First-principles data

[r2SCAN+rVV10, at 0 K, by one route] wurtzstannite copper cadmium germanium sulfide: P_sp = 64.7 μC/cm2
[r2SCAN, at 0 K, by one route] calcium chloride (CaCl2) (space group Pca2_1): P_sp = 13.8 μC/cm2
[r2SCAN+rVV10, at 0 K, by one route] K5Ti3O6F5 (space group P2_1): P_sp = 21.7 μC/cm2
[r2SCAN, at 0 K, by one route] NaLiPb2F6 (space group R3): P_sp = 48.9 μC/cm2
[r2SCAN+rVV10, at 0 K, by one route] lanthanum diarsenide (LaAs2) (space group Cc): P_sp = 30.4 μC/cm2
[r2SCAN+rVV10, at 0 K, by one route] H3PO2 (space group Cmc2_1): P_sp = 15.6 μC/cm2
[r2SCAN, at 0 K, by one route] copper zinc silicon sulfide (Cu2ZnSiS4) (space group Pmn2_1): P_sp = 69.2 μC/cm2
[r2SCAN, at 0 K, by one route] CsNdNb2O7 (space group P4/mmm): P_sp = 0.0 μC/cm2
[r2SCAN, at 0 K, by one route] KAcNb2O7 (space group Cmc2_1): P_sp = 38.2 μC/cm2
[r2SCAN+rVV10, at 0 K, by one route] Li3NbSe4 (space group Pmn2_1): P_sp = 53.1 μC/cm2
[r2SCAN+rVV10, at 0 K, by one route] Fe3CrO4(OH)4 (space group R3m): P_sp = 49.4 μC/cm2
[r2SCAN+rVV10, at 0 K, by one route] Li3CuBr3Cl (space group P3m1): P_sp = 27.7 μC/cm2
[r2SCAN+rVV10, at 0 K, by one route] PbHg2I3Cl3 (space group R3): P_sp = 23.8 μC/cm2
[r2SCAN+rVV10, at 0 K, by one route] CdSnF4 (space group Pc): P_sp = 8.2 μC/cm2
[PBEsol, at 0 K, by one route] gallium oxyhydroxide (GaO(OH)) (space group R3m): P_sp = 30.6 μC/cm2
[r2SCAN, at 0 K, by one route] WO3 (space group Ima2): P_sp = 69.4 μC/cm2
[r2SCAN+D4, at 0 K, by one route] AlO(OH) (space group Cmc21): P_sp = 24.6 μC/cm2
[r2SCAN+rVV10, at 0 K, by one route] monoclinic RbH2PO4 (space group P21/m): P_sp = 0.0 μC/cm2 [experiment: RbH2PO4 (phase not stated): spontaneous polarisation = 5.6 μC/cm² (single crystal, saturation value)]
[r2SCAN+rVV10, at 0 K, by one route] wurtzite lithium bromide: P_sp = 26.3 μC/cm2
[r2SCAN, at 0 K, by one route] strontium metaniobate (SrNb2O6) (space group R3): P_sp = 44.0 μC/cm2
[r2SCAN+rVV10, at 0 K, by one route] KH3TeO4 (space group P2_1): P_sp = 51.6 μC/cm2
[r2SCAN+rVV10, at 0 K, by one route] Pb2GeBr6 (space group P31m): P_sp = 6.2 μC/cm2
[r2SCAN, at 0 K, by one route] hexagonal strontium aluminate (space group P6_3): P_sp = 4.3 μC/cm2
[r2SCAN+rVV10, at 0 K, by one route] Cs2HAsO4·2H2O (space group P2_1/c): P_sp = 0.0 μC/cm2